1. Fr2CrVS4 in Fddd: r²SCAN+rVV10 absolute local spin moment on Cr including SOC 2.66 μB, absolute local spin moment on V including SOC 1.01 μB
2. UPt2 in Cmcm: r²SCAN absolute local spin moment on U including SOC 1.66 μB
3. rubidium bismuth neptunium telluride Rb2BiNpTe4 in P2/m: r²SCAN+rVV10 absolute local spin moment on Np including SOC 3.71 μB
4. sodium americium oxide Na5AmO4 in Immm: r²SCAN absolute local spin moment on Am including SOC 5.22 μB, total spin moment (SOC included) 5.81 μB per formula unit
5. Mn-Ir-Zn compound Mn2Ir9Zn in P4/mmm: r²SCAN absolute local spin moment on Mn including SOC 3.32 μB
6. Ce3Ru2Au2Si4 in Immm: r²SCAN absolute local spin moment on Ce including SOC 0.89 μB
7. Ni-Pt compound NiPt in Pmma: r²SCAN absolute local spin moment on Ni including SOC 0.96 μB, absolute local spin moment on Pt including SOC 0.41 μB, total spin moment (SOC included) 1.29 μB per formula unit
8. cesium cadmium plutonium telluride CsCdPuTe3 in Cmcm: r²SCAN+rVV10 absolute local spin moment on Pu including SOC 4.82 μB, total spin moment (SOC included) 4.87 μB per formula unit
9. BaGa2UBr8 in P2/m: r²SCAN+U absolute local spin moment on U including SOC 1.86 μB, total spin moment (SOC included) 1.91 μB per formula unit
10. Cr-Rh-Pt compound CrRh5Pt6 in Immm: r²SCAN absolute local spin moment on Cr including SOC 2.93 μB, absolute local spin moment on Pt including SOC 0.16 μB, total spin moment (SOC included) 0.27 μB per formula unit
11. BiCu2Br6 in C2/m: r²SCAN+rVV10 absolute local spin moment on Cu including SOC 0.30 μB, total spin moment (SOC included) 0.98 μB per formula unit
12. thallium manganese chromium fluoride Tl2MnCrF6 in I4/mmm: r²SCAN+U absolute local spin moment on Mn including SOC 4.21 μB, absolute local spin moment on Cr including SOC 3.12 μB
13. Zr-Ti-Bi compound ZrTi2Bi in Cmcm: r²SCAN absolute local spin moment on Ti including SOC 0.68 μB
14. OSU in P213: r²SCAN absolute local spin moment on U including SOC 1.53 μB, total spin moment (SOC included) 1.89 μB per formula unit
15. CaCePt2As2 in P-3m1: r²SCAN absolute local spin moment on Ce including SOC 0.81 μB, total spin moment (SOC included) 0.75 μB per formula unit
16. Li-Eu-Bi compound LiEuBi in Pnma: r²SCAN+rVV10 absolute local spin moment on Eu including SOC 6.89 μB, total spin moment (SOC included) 6.99 μB per formula unit